First-principles data

According to r2SCAN meta-GGA, Cu on Al's site at the As core of the 30° Shockley partial in AlAs [F-43m] (Burgers vector 1/6⟨112⟩, line along ⟨110⟩, glide plane (111), core structure: glide set, with its core atoms paired along the line, one defect per 16.1 Å of line) has a Cu nearest-neighbour distance at the dislocation core (q = -1) of 2.41 angstrom, a net atomic charge of Cu at the dislocation core from Löwdin population analysis, charge state -1 of 0.80 e, a Hirshfeld magnetic moment of Cu at the dislocation core in charge state -1 of 0.28 μ_B, a lowest-energy site to core center distance (q = -1) of 1.9 angstrom and a percentage excess in Voronoi volume, in the pristine core, at its preferred site in charge state -1 of 7.8 %.